Calculated properties

Crystal & Functional & Remark & Result \\
\hline
silver indium selenide (101)/silver indium sulfide (101) interface & r2SCAN+rVV10 & - & work of interfacial separation 1.07 J/m²; shortest interatomic distance across the interface 2.48 angstrom; interface dipole -0.279 eV \\
molybdenum(100)/Sr$_4$As$_2$O(001) interface & r2SCAN+rVV10 & this method failed a lab check: work of separation & work of interfacial separation 1.47 J/m² \\